Calculated properties

DFT (r2SCAN) gives (0001) cleavage with Ag replacing Ru atoms at the fracture plane in hexagonal ruthenium (Ru) [P63/mmc] (1 Ag per 4 primitive in-plane unit cells (planar density 3.95 × 10¹⁴ cm⁻²), electrically neutral cell, fracture plane between layers initially 2.13 Å apart) (remark: not checked against measurements) a change in work of separation per Ag solute atom vs. the undoped crystal, without surface relaxation of -1.54 eV, a maximum traction under rigid separation of 33.5 GPa and a relative change in maximum cleavage stress compared with the pristine crystal of -15.4 %.